DFT-r2SCAN run on Li₄PdO₄ [#7] finished: enthalpy of formation = -1.56 eV atom⁻¹